DFT results

| formula | system | method | remark | result |
|---|---|---|---|---|
| Mo(110) with no preadsorbed species | band of the symmetric Mo-F stretch of F bonded to three Mo (3 modes per cell) at the reacting site after the step WF4* → WF3* + F* (earlier: WF6 dissociates at its bond to F, then the fragment gives F to the face), A$_{cell}$ = 1.1 nm² | r²SCAN+rVV10 | such values missed their lab check in r2SCAN+rVV10; the product may have lower forms | lowest harmonic frequency in the band 410 cm⁻¹; harmonic wavenumber of the highest mode in the band 429 cm⁻¹ |
| (-111) facet of monoclinic HfO$_2$ hydroxylated to 2.3 terminal and 2.3 bridging OH sites per nm² | band of the bend of OH bonded to two Hf (the higher in wavenumber of 2 such; 2 modes per cell) at the reacting site before the step O-H* + MoOCl4 → O-MoOCl3* + HCl, A$_{cell}$ = 1.3 nm² | r²SCAN+rVV10 | such values missed their lab check in r2SCAN+rVV10; other bonds also changed, which the equation doesn't show | lowest harmonic frequency in the band 1081 cm⁻¹; harmonic wavenumber of the highest mode in the band 1089 cm⁻¹ |
| low-cristobalite SiO$_2$(101) (single-silanol coverage: 4.9 nm⁻²) | band of the Si-O stretch of OH bonded to Si (mixed with the bend of OH bonded to Si; motion of the slab's own bonds; 6 modes per cell) at the reacting site before the step La-O-H* + HfCl4 → La-O-HfCl3* + HCl (earlier: LaCp3 binds at O-H and loses Cp as CpH, then H2O replaces the grafted group's Cp with OH, releasing CpH (twice)), A$_{cell}$ = 1.6 nm² | r²SCAN+rVV10 | such values missed their lab check in r2SCAN+rVV10; other bonds also changed, which the equation doesn't show | lowest harmonic frequency in the band 864 cm⁻¹; harmonic wavenumber of the highest mode in the band 924 cm⁻¹; harmonic wavenumber for polarization perpendicular to the surface 920 cm⁻¹; harmonic vibrational frequency (E ∥ surface) 876 cm⁻¹ |